Simulation summary

| Compound | Symmetry | Case | Theory | Remark | Defect formation energy [eV] |
|---|---|---|---|---|---|
| In4Sb3As | P-43m | neutral O interstitial, 32-atom cell, from the pure elements | LDA | doubtful: it includes the strain energy of another functional's geometry | -1.45 |
| thortveitite-type indium disilicate | - | V(O)⁰ defect (site 2 of 3), 33-site supercell, all Δμ = 0 relative to the elemental phases | PBEsol | doubtful: it includes the strain energy of another functional's geometry | 5.46 |
| GaIn₃TeSe₃ | P3m1 | In(Ga)⁰ defect, 32-site supercell, all Δμ = 0 relative to the elemental phases | PBEsol+D3(BJ) | doubtful: it includes the strain energy of another functional's geometry | 0.10 |
| CsCl-type AlIr | - | Nᵢ⁰ defect, 32-atom supercell, Ir-rich conditions | LDA | - | 2.85 |
| Au | Fm-3m | neutral B interstitial, 27-atom cell, from the pure elements | WC | doubtful: it includes the strain energy of another functional's geometry | 1.16 |
| calcite (calcium carbonate) | - | V(O)⁰ defect, 40-site supercell, all Δμ = 0 relative to the elemental phases | r²SCAN | - | 5.01 |
| GaIn₃Se₃S | P3m1 | V(S)⁰ defect, 32-site supercell, all Δμ = 0 relative to the elemental phases | r2SCAN+D3(BJ) | - | 2.91 |
| cobalt diarsenide (CoAs₂) | P1̄ | V(Co)⁰ defect, 36-atom supercell, Co-rich conditions | SevenNet-l3i5 (machine-learned potential) | - | 1.85 |
| GaAlAsBi | R3m | neutral Ga vacancy, 28-atom cell, from the pure elements | PBE+D3 | doubtful: it includes the strain energy of another functional's geometry | 1.22 |
| GeSi₅N₈ | I4̄ | Hᵢ⁰ defect, 56-site supercell, all Δμ = 0 relative to the elemental phases | PBEsol | - | 2.63 |
| Sc3Al2N5 | R-3m | neutral Al-on-Sc antisite (site 2 of 2), 40-atom cell, from the pure elements | RPBE | doubtful: it includes the strain energy of another functional's geometry | 1.58 |
| SbFeO3 | R3c | neutral Fe vacancy, 30-atom cell, from the pure elements | PBEsol | doubtful | 2.09 |